* Cl_O in amorphous In-Ga-Zn-O (In:Ga:Zn = 1:4:1), on a host O site, original nearest neighbours Ga (1.83 Å), Ga (1.87 Å) and In (2.25 Å): HISS (remark: a learned potential made the glass; not checked against measurements; one site in one model) ΔE_rxn of O vacancy filling (½Cl₂ reference, charge 0 → +1, EF = EC, negative when favored) -1.85 eV, ΔE_rxn of O vacancy filling (½Cl₂ reference, charge +2 → +1, EF = EC, negative when favored) -3.46 eV
* Zn and Si co-doped wurtzite AlN (4.17% and 4.17% of cation sites, respectively), fully relaxed, single Al₄₄Zn₂Si₂N₄₈ SQS: r2SCAN+rVV10 volume/cation 20.74 Å3, ratio of lattice constants c/a 1.606, mean wurtzite internal parameter u 0.3810